First-principles data

HSE predicts that a (110) slab of fcc RuH (slab thickness = 7.0 Å) has an E_vac − EF of 4.37 eV.
HSE gives KMgSbBr4Cl2 in C2 an average volume per atom of 33.8 Å3/atom.
r²SCAN predicts that the (11-20) surface of BaGaAl in P-6m2 (13.3 Å film) has an average nearest-neighbor distance ⟨dNN⟩ of 2.850 angstrom, a slab thickness between the outermost nuclei of 11.40 angstrom and a minimum nearest-neighbour distance of 2.458 angstrom.
GGA-PBEsol predicts that a (100) slab of intermetallic LaPd5Al2 in I4/mmm (slab thickness = 6.2 Å) has an E_vac − EF of 4.02 eV.
r²SCAN predicts that intermetallic Ti2PdCu2 in P4/nmm has a density of states within about 0.4 eV of the Fermi energy of 0.517 states/eV per atom.
r²SCAN predicts that KLiAgVO4 in I-4 has a mh* (harmonic average over directions) of 4.356 m0 and a ΔE_mix vs. I-42m KAg2VO4 and I-42m KLi2VO4 of -19.22 meV/atom.
r²SCAN predicts that Ce2U2B3C5 in Pmm2 has an E_form of -0.45 eV/atom.
SG4 gives a (110) slab of In2GeSTe2 in I4mm (slab thickness = 5.9 Å) (remark: doubtful) a density of states within about 0.2 eV of the Fermi energy of 0.384 states/eV per atom.
optPBE-vdW gives the neutral Cu vacancy in Zr2Pd2Cu2GaAl in P-4m2 (supercell size: 32 atoms, reference: pure elements) (remark: doubtful: it includes the strain energy of another functional's geometry) an E_form of 0.36 eV.
GGA-PBEsol predicts that substitutional N on the S site (4-fold site) in Ag2V3S6Te in P-62m (dopant: N, 16.7%) has a density of states within about 0.4 eV of the Fermi energy of 0.499 states/eV per atom.
r²SCAN gives substitutional Cd on the In site (site 3 of 3) in indium aluminum phosphide (InAlP2) in Pm (1/6 substitution) a ΔE_sub of 1.27 eV.
GGA-PBEsol predicts that Ga4Se3S2 in C2/m has an average volume per atom of 19.8 Å3/atom.
HISS predicts that a (010) slab of Ga2Al3As4Sb in Imm2 (slab thickness = 6.1 Å) has an electron affinity (EA) of 4.78 eV.
r2SCAN+D3(BJ)-ATM predicts that a (001) slab of scandium indium nitride (Sc2InN3) in Cmcm (slab thickness = 9.1 Å) has an electron affinity (EA) of 2.30 eV.
PBEsol+SOC predicts that Eu substituting for Ca in Ca2RuZn3 in R-3m (1 in 8) has a density of states within about 0.4 eV of the Fermi energy of 0.664 states/eV per atom, a total spin magnetic moment of the cell of 6.981 Bohr magnetons, a largest local spin magnetic moment μ_spin of 6.457 Bohr magnetons and a largest absolute orbital contribution to an atom's magnetic moment of 0.425 Bohr magnetons.
GGA-PBEsol predicts that substitutional S on the N site in V4CP2N in P-3m1 (1/4 substitution) has a ΔE_sub of 1.67 eV.